Task: estimate the r2SCAN+rVV10 result for the reaction H* + H* → H2(g) (recombinative desorption) at the two atoms of the upper terrace's last dimer (Si-H and Si-H) on H-terminated Si(001)-(2×1) with rebonded SB steps (4.73 nm² cell) (remark: a bare dimer is flat rather than buckled in some state).
Answer: d(H–H) at the TS (bond formed) 0.92 angstrom, transition-state interatomic distance of the Si–H bond broken in the reaction, smaller of two values 1.72 angstrom, TS bond length of the longer of the two Si–H bonds that are cleaved 2.18 angstrom and lower bound on the size of the imaginary frequency along the reaction coordinate at the TS 683 cm-1

Q: What does r2SCAN+rVV10 give for the reaction H* + H* → H2(g) (recombinative desorption) at the two atoms of one dimer (Si-H and Si-H) on otherwise clean Si(001)-2×1 with one Ge atom replacing the atom at the nearest equivalent top site not bonded to the site (2.36 nm² cell)?
A: The d(H–H) at the TS (bond formed) is 0.99 angstrom, the transition-state interatomic distance of the Si–H bond broken in the reaction, smaller of two values is 1.67 angstrom, the TS bond length of the longer of the two Si–H bonds that are cleaved is 2.04 angstrom and the lower bound on the size of the imaginary frequency along the reaction coordinate at the TS is 891 cm-1.